DFT results

When the reaction CHCHCHCHCC* + O* → CCHCHCHCC* + OH* on the Rh(100) surface is calculated with rev-vdW-DF2, the length of the breaking C-H bond in the transition state is 1.39 Å, the length of the forming H-O bond in the transition state is 1.19 Å, the rigid-slab imaginary frequency at the first-order saddle point, given as a positive number is 1273 cm^-1, the total net Bader charge of the adsorbed species in the TS geometry is -1.22 e and the E_ZPE(TS) − E_ZPE(IS) is -0.11 eV.